Computed values

With HSE06 hybrid DFT, we obtain for an Os_Al center in alpha-Al2O3 in R-3c (spin-1 center in the +1 charge state, symmetry close to C1) (remark: not fully relaxed) a total net spin on aluminum atoms of 0.03 electrons, a total net spin on oxygen atoms of 0.47 electrons and a total net spin on osmium atoms of 1.49 electrons. Calculations on the Y_Al-Ge_Al associate in wurtzite AlN in P6_3mc (charge state 0, total spin 1/2, approximate point group C1) with PBEsol on HSE06 geometries (remark: this charge is never the stable one) yield a total net spin on aluminum atoms of 0.17 electrons, a total net spin on germanium atoms of 0.24 electrons, a total net spin on nitrogen atoms of 0.48 electrons and a total net spin on yttrium atoms of 0.10 electrons.